formula & system & functional & remark & formation energy (charge -2) [eV] \\
\hline
O interstitial near the amorphous Al2O3/amorphous InGaZn4O7 interface & 7.0 Å into the amorphous InGaZn4O7 from interface 2, bonded to 1 In + 3 Zn at charge +2, bonded to 1 Ga + 2 In + 1 Zn at charge -2, Fermi level at the VBM of amorphous InGaZn4O7, against O2 molecules & r2SCAN & one site in one model; the defect moves or rebonds away from this site; not converged with the cell's size; not checked against measurements & 1.64 \\